* Σ11 [1-10] asymmetric tilt boundary with (995)/(-3 -3 13) boundary planes in FCC Ir: DFT (PBEsol) (remark: not checked against measurements) work of separation 5.04 J/m2
* C + Hg system (two neutral atoms in free space), pair energy minus the sum of the isolated-atom energies, lowest state found: scalar-relativistic CCSD(T) (remark: not checked against measurements) V(r = 1.1 Å) 34.58 eV, V(r = 1.2 Å) 21.59 eV, V(r = 1.3 Å) 13.31 eV, V(r = 1.4 Å) 8.006 eV, V(r = 1.5 Å) 4.593 eV, V(r = 1.6 Å) 2.443 eV
* the reaction SiH2Cl* → SiHCl* + H* on Si-terminated C54-TiSi2(111): optB88-vdW//rev-vdW-DF2 (remark: the same calculation in rev-vdW-DF2 missed its lab check) ETS − EIS, with the adsorbed reactant as initial state 0.25 eV
* clean Ru(0001) surface, reaction MoO2Cl2 → MoO2Cl* + Cl* at a full inhibitor layer of butylphosphonic acid (bound by BuPO3H2 → PC4H10O3* + ½ H2; 5.7 per nm²), slab cell with a surface area of 1.57 nm²: optB88-vdW//r²SCAN+rVV10 (remark: not checked against measurements; an inhibitor lifts off the surface, over an unknown barrier; includes a rearrangement of the surface; the adsorbed precursor is ionized, so this holds only at about one per cell; the inhibitors move aside, over an unknown barrier; the reference layer relaxed to a lower form; the top may be a constrained point on the way into the layer) ΔE‡ (from the adsorbed state) 0.66 eV
* a-InGaZnO (In:Ga:Zn = 3:1:1), O atom (bonded to 2 Ga and 1 Zn at 1.82 to 1.91 Å), melt-quench model no. 3, without defects: DFT (r2SCAN) (remark: such values missed their lab check; a learned potential made the glass) C_Q (e²qQ/h) of ¹⁷O 4.56 MHz, EFG tensor asymmetry 0.53
* reaction HI* + O* → OH* + I* on Al-terminated θ-CuAl2(001): harmonic transition-state theory on optB88-vdW//rev-vdW-DF2 (remark: the same calculation in rev-vdW-DF2 missed its lab check on barriers) log10 of the forward rate constant in s⁻¹ at 200 °C, per site at unit coverages 10.7, log10 of the forward rate constant in s⁻¹ at 300 °C, per site at unit coverages 10.9, log10 of the forward rate constant in s⁻¹ at 400 °C, per site at unit coverages 11.0
* aq. Cl2 oxidation of In(OH)2(H2O)-PH2 (In-P bond, InP cluster model), reactants plus 3 explicit H2O, etchant conc. 1 M, multistep oxidative route: ωB97M-V/SMD//B3LYP-D4 (remark: this method missed its lab check; in ωB97M-V/SMD it lies below a neighboring minimum, so is no barrier from that side; includes the metal's uptake of water; the metal may hold too few waters) Gibbs energy of the first transition state relative to the separated reactants (P-Cl forms and Cl-Cl breaks, 25 °C) 4.5 kJ/mol
* amorphous form of In2O3, In atom (neighbours O at 2.11, 2.14, 2.20, 2.20 and 2.23 Å; H at 1.90 Å; nearest metal In at 3.11 Å; 1.9 Å from the defect) at interstitial H (charge -1; as H on metal; nearest metals In at 1.9 Å, In at 2.0 Å, In at 2.8 Å, In at 2.8 Å and In at 3.3 Å): DFT (r2SCAN) (remark: not checked against measurements; a learned potential made the glass; usually not the lowest form at this charge; without the cell's charged background, about 0.2 eV higher per unit of positive charge; with the core hole its sign may differ) In 1s BE shift (initial state only) vs. mean In BE of the defect-free film -0.25 eV, initial-state indium 1s core-electron binding energy minus that of the same atom without the defect -0.22 eV
* a-InGaZnO (In:Ga:Zn = 5:1:3), Ga atom (bonded to 4 O at 1.82 to 1.88 Å) (the higher in coupling of 2 such), melt-quench model no. 1, without defects: LAK on r²SCAN geometries (remark: such values missed their lab check; a learned potential made the glass) ⁷¹Ga quadrupolar coupling constant C_Q 13.4 MHz
* a-SiO2 (4.1 OH/nm²), bis(ethylcyclopentadienyl)ruthenium adsorbed on a full inhibitor layer of trimethoxy(propyl)silane (bound by Si(nPr)(OMe)3 + H* → SiC5H13O2* + CH4O; 2.8 per nm²), less one molecule per cell,, slab cell with a surface area of 1.45 nm²: optB88-vdW//r²SCAN+rVV10 (remark: not checked against measurements; one patch of a glass that a learned potential made; the slab has a lower form) E_ads of the molecule (negative = bound) -1.11 eV
* AsOF2 → AsF2 + O (gas phase): r²SCAN-D4//ωB97X-D3(BJ) (remark: not checked against measurements) BDE at 0 K 3.61 eV
* GeO2/Ge(001) structure after nitridation, Ge atom (bonded to 4 Ge at 2.45 to 2.47 Å; 8.0 Å into the Ge from the interface) in a stack: r²SCAN ΔSCF on HSE06 geometries (remark: atoms' shifts narrowly missed their lab check; one small model of the interface) germanium 2p binding energy minus its average over the interior of the Ge layer 0.00 eV